FeRh4Zn2Ga [No. 123] / DFT-r2SCAN / ε″ (interband, 0.5 eV): 19 / ε″ (interband, 0.75 eV): 19 / ε″ (interband, 1 eV): 24 / ε″ (interband, 1.25 eV): 26 / ε″ (interband, 1.5 eV): 24 / ε″ (interband, 2 eV): 23
KNi(CO3)2 [No. 148] / r2SCAN+U / ε″ (interband, 0.5 eV): 9.0 / ε″ (interband, 0.75 eV): 1.3 / ε″ (interband, 1 eV): 0.89 / ε″ (interband, 1.25 eV): 1.2 / ε″ (interband, 1.5 eV): 1.0 / ε″ (interband, 2 eV): 1.1
La2AgGa4Al3 [No. 115] / DFT-r2SCAN / ε″ (interband, 3 eV): 17 / ε″ (interband, 5 eV): 7.1
Ba2Zn2Bi3 [No. 63] / r2SCAN+rVV10 / ε″ (interband, 3 eV): 15 / ε″ (interband, 5 eV): 6.2
HfTi2 [No. 63] / DFT-r2SCAN / ε″ (interband, 0.5 eV): 45 / ε″ (interband, 0.75 eV): 50 / ε″ (interband, 1 eV): 42 / ε″ (interband, 1.25 eV): 35 / ε″ (interband, 1.5 eV): 30 / ε″ (interband, 2 eV): 29
V2CoIr2CuAl2 [No. 115] / DFT-r2SCAN / ε″ (interband, 3 eV): 22 / ε″ (interband, 5 eV): 9.6
Ca3Ni4Cu2 [C2/m] / DFT-r2SCAN / ε″ (interband, 0.5 eV): 49 / ε″ (interband, 0.75 eV): 40 / ε″ (interband, 1 eV): 33 / ε″ (interband, 1.25 eV): 25 / ε″ (interband, 1.5 eV): 21 / ε″ (interband, 2 eV): 13
Ti10ZnSb5 [No. 97] / DFT-r2SCAN / ε″ (interband, 0.5 eV): 56 / ε″ (interband, 0.75 eV): 48 / ε″ (interband, 1 eV): 34 / ε″ (interband, 1.25 eV): 27 / ε″ (interband, 1.5 eV): 23 / ε″ (interband, 2 eV): 14
CaRhPN [No. 129] / DFT-r2SCAN / ε″ (interband, 3 eV): 5.5 / ε″ (interband, 5 eV): 7.4
Zr4AlGe [No. 124] / DFT-r2SCAN / ε″ (interband, 0.5 eV): 56 / ε″ (interband, 0.75 eV): 38 / ε″ (interband, 1 eV): 32 / ε″ (interband, 1.25 eV): 24 / ε″ (interband, 1.5 eV): 19 / ε″ (interband, 2 eV): 18
AgIn2Sn [No. 123] / DFT-r2SCAN / ε″ (interband, 3 eV): 5.4 / ε″ (interband, 5 eV): 1.5
NiSn [No. 194] / DFT-r2SCAN / ε″ (interband, 0.5 eV): 21 / ε″ (interband, 0.75 eV): 31 / ε″ (interband, 1 eV): 21 / ε″ (interband, 1.25 eV): 12 / ε″ (interband, 1.5 eV): 9.0 / ε″ (interband, 2 eV): 15